Calculated properties

We ran PBEsol on CuMgPtSb (F-43m) and found that its lowest Γ-point phonon frequency excluding acoustic modes (imaginary reported as negative) is 60.77 cm⁻¹.
We ran LDA on Cu3Sn (P63/mmc) (-1% biaxial strain in the (0001) plane) and found that its mean in-plane stress σ<sub>∥</sub> (positive = tensile) is -2.045 GPa.
When trigonal BaMgCu<sub>2</sub>Al<sub>2</sub> (P-3m1, #164) is calculated with r2SCAN, the volumetric mass density is 4.388 g/cm^3, the average nearest-neighbor distance ⟨d<sub>NN</sub>⟩ is 2.752 Å, the unit-cell edge length a is 4.371 Å, the lattice parameter c is 7.838 Å and the average nearest-neighbor distance at the 7-coordinate Cu site is 2.655 Å.
When tetragonal Mo<sub>2</sub>ZrCN<sub>2</sub> (I4/mmm, #139) is calculated with HSE06, the calculated band gap is 0.0 eV.
We ran r2SCAN on K2NaInI4 (P2/m) and found that its smallest first-neighbour distance of sodium is 3.337 Å and its longest Na bond length in the first coordination shell is 3.356 Å.
We ran HSE06+D3(BJ) on monoclinic LiHgBr<sub>3</sub> (C2/m, #12) (-0.5% equibiaxial strain in (001)) and found that its atomic volume is 28 A^3/atom.
We ran PBEsol on monoclinic Ca<sub>3</sub>RhC<sub>4</sub> (C2/m, #12) and found that its bulk elastic modulus is 73 GPa.
When HfPtPdZn (I-4m2) is calculated with BLYP, the atomic volume is 17 A^3/atom.
When LaScPt2Zn (I-4m2) is calculated with r2SCAN, the ρ × λ parallel to the c axis is 18.42 10⁻¹⁶ Ω m².
When tetragonal Ag<sub>2</sub>InGaTe<sub>4</sub> (I-4, #82) (at a pressure of 8 GPa) is calculated with PET-OMat-S (machine-learned potential), the atomic volume is 29 A^3/atom.
When trigonal TiMo<sub>2</sub>SiC<sub>4</sub> (P3m1, #156) is calculated with LDA+SOC, the density of electronic states g(E) within roughly 0.2 eV on either side of the Fermi level is 0.260 states/eV per atom.
We ran PBEsol on trigonal PbSi<sub>5</sub>C<sub>4</sub>Ge<sub>2</sub> (P3m1, #156) and found that its density of electronic states g(E) within roughly 0.4 eV on either side of the Fermi level is 0.246 states/eV per atom.
We ran r2SCAN on orthorhombic IrCu<sub>2</sub>Al<sub>3</sub> (Cmmm, #65) and found that its unit-cell edge length a is 4.204 Å, its unit-cell edge length b is 12.57 Å, its lattice parameter c is 2.973 Å, its volumetric mass density is 8.462 g/cm^3 and its average nearest-neighbor distance ⟨d<sub>NN</sub>⟩ is 2.556 Å.
When hexagonal Pd<sub>6</sub>Ge<sub>2</sub>Si (P-6, #174) is calculated with PBEsol, the density of electronic states g(E) within roughly 0.2 eV on either side of the Fermi level is 0.207 states/eV per atom.
We ran PET-OMat-S (machine-learned potential) on tetragonal LuNbSi (P4/nmm, #129) and found that its Voigt–Reuss–Hill shear modulus is 28.36 GPa, its VRH Young's modulus is 78.21 GPa, its elastic stiffness constant C<sub>11</sub> is 123.8 GPa, its elastic stiffness constant C<sub>12</sub> is 122.7 GPa, its elastic stiffness constant C<sub>13</sub> is 72.86 GPa and its elastic stiffness constant C<sub>33</sub> is 185.7 GPa.
When monoclinic Cd<sub>3</sub>N<sub>2</sub> (C2/m, #12) is calculated with PET-MAD-S 1.6 (machine-learned potential), the formation energy per atom is 0.5 eV per atom. In experiments on Cd3N2 (Ia-3), the formation enthalpy is 158 kJ/mol, or 0.328 eV/atom (298 K).